First-principles data

At the r²SCAN+rVV10 level, OsGaOCl4 (#12) (remark: without LO-TO splitting) shows a maximum zone-center phonon frequency (no LO-TO splitting) of 858 1/cm. At the PET-OMat-S (machine-learned potential) level, PbO (P63/mmc) (on the lattice of BaO) (remark: without LO-TO splitting) shows a maximum zone-center phonon frequency (no LO-TO splitting) of 300 1/cm.